optB88-vdW//r2SCAN+rVV10 run on a-SiO₂ with a surface OH coverage of 4.1 per nm², reaction O-H* + Zr(NMe2)4 → O-Zr(NMe2)3* + HNMe2 (Zr(NMe2)4 = tetrakis(dimethylamido)zirconium) at a full inhibitor layer of (dimethylamino)trimethylsilane (bound by SiMe3(NMe2) + H* → SiC3H9* + C2H7N; 2.8 per nm²), less one molecule per cell,, 1.45 nm² cell (remark: not checked against measurements; one patch of a glass that a learned potential made; the slab has a lower form) finished: reaction energy from the separated reactants to the adsorbed products = -2.08 eV, net reaction energy with reactants and products at infinite separation = -1.11 eV
r2SCAN ΔSCF on r2SCAN+rVV10 geometries run on bare monoclinic ZrO2(-111), C atom (bonded to 3 H and Si; one of 3 alike) of intact adsorbed SiMe3Cl, coverage 0.75 per nm² (remark: its lab check passed, but had no case like this; at best metastable, as a reacted form is lower) finished: C 1s binding energy (referenced to the vacuum level of the adsorbate-free surface, calibrated to one measured line) = 290.16 eV
DD-PBE0 run on interstitial O in amorphous In-Ga-Zn oxide (In:Ga:Zn = 1:1:2), at a site where it rests at charge 0 as a peroxide ion, with O bonded to Ga at 1.90 Å, In at 2.47 Å, and O bonded to Ga at 1.89 Å, Zn at 2.03 Å, Fermi level at the conduction band minimum, against ½O2 (remark: a learned potential made the glass; not checked against measurements, and a related check on crystals missed; one site in one model) finished: E_form, charge state 0 = 0.95 eV
r2SCAN+rVV10 run on SO2 adsorbed on amorphous HfO2 with 6.7 OH per nm², coverage 0.84 per nm², intact (remark: distant slab atoms move, so it may depend on the cell's size; one small patch, and a learned potential made the glass) finished: net charge of the adsorbed species by Bader partitioning = -0.20 e, shift in the local vacuum level above the surface upon adsorption = 0.85 eV